Simulation summary

compound	symmetry	system	method	remark	result	lab value
Mn$_{4}$CoAl$_{5}$(001)	#123	Al termination above Mn, Al, Mn and Al and, on the other side, Mn termination above Al, Mn, Al and Co	r2SCAN	-	mean surface energy 1.99 J/m²; mean tensile surface stress averaged over directions 0.0 N/m	-
Tl(10-11)	#194	Tl termination above Tl	r2SCAN	-	work function 3.67 eV	Tl (P63/mmc): work function = 3.84 eV (contact potential difference)
NaOH(110)	#11	H termination above NaO	r2SCAN+rVV10	-	surface energy 0.30 J/m2	-
CdSiP$_{2}$	#122	Cd vacancy (V$_{\mathrm{Cd}}$)	HSE06	further charges may be stable	emission width at 300 K (electron capture at charge -1) 0.31 eV	-
HfCuGe	Pnma	(100) surface, ending in half a plane of Hf over Hf	r2SCAN	-	work function 3.45 eV	-
KDyS$_{2}$	#166	H interstitial defect (H$_{\mathrm{i}}$), under the most favorable growth conditions for the defect	r2SCAN+rVV10 with HSE06 band edges	-	formation energy with Fermi level at valence band top (charge +1) 0.13 eV; formation energy with Fermi level at valence band top (charge -1) 4.27 eV	-
BaTe2	Pnma	(210) surface, ending in Ba over 2 Te	r2SCAN+rVV10	-	tensile surface stress averaged over directions 0.4 N/m	-
Ag$_{4}$(SO$_{4}$)Te	#198	-	r2SCAN	-	energy above hull 0.0 meV/atom; cohesive energy 3.56 eV/atom; density 6.51 g/cm³; formation energy with spin-orbit coupling -0.750 eV/atom	-
C$_{2}$H$_{10}$Ce$_{2}$F$_{10}$N$_{2}$	#15	neutral F vacancy (V$_{\mathrm{F}}$), at (0.18, 0.18, 1.0), Wyckoff 8f, μ_F at the F-rich limit	r2SCAN+rVV10	-	unrelaxed formation energy 3.34 eV	-
CaMnSn	P4/nmm	(101) surface, ending in Sn over Mn	r2SCAN	-	tensile surface stress averaged over directions 0.2 N/m	-
monoclinic SiP$_{2}$O$_{7}$(110)	-	O termination above a half layer of O, O, PO, PO, a half layer of O and O, from the bulk band edges	HSE06	-	ionization potential 12.06 eV	-
Sr2Bi2O7	Imma	interstitial O	r2SCAN with HSE06 band edges	-	emission width at 300 K (hole capture at charge 0) 0.42 eV	-
alpha-quartz SiO2	P3221	Mg on Si's site next to P on Si's site	HSE06	the host may rearrange around Mg_Si(0)	binding energy (positive if they attract) (between neutral defects) 6.17 eV	-
Sr3P6O6N8	P-3	O vacancy	r2SCAN with HSE06 band edges	further charges may be stable	transition level above valence band (+2/+1) 0.62 eV; transition level below conduction band (+2/+1) 5.39 eV; transition level above valence band (+1/0) 1.20 eV; transition level below conduction band (+1/0) 4.82 eV	-
Cd$_{2}$TeSe(102)	#122	Cd termination above Cd$_{2}$Te$_{2}$Se$_{2}$, from the bulk band edges	HSE06	-	ionization potential 5.95 eV	-
B2 ScRh	Pm-3m	(111) surface, ending in half a plane of Rh over Sc	r2SCAN	-	tensile surface stress averaged over directions 2.1 N/m	-